Computed values

With DD-PBE0 on HSE06 geometries, we obtain for a complex of a boron substitutional on gallium and an arsenic substitutional on nitrogen in gallium nitride (GaN) (charge +1, spin 1/2, about Cs symmetry, nucleus: Ga with 4 N at 1.95 to 2.10 Å, 3.12 Å from the atom with the most spin) (remark: the isotropic part lacks core polarization) a Fermi contact term for ⁶⁹Ga of -18.7 MHz and a Ga-69 dipolar hyperfine constant A_dip (A∥ = A_iso + 2A_dip) of 1.74 MHz.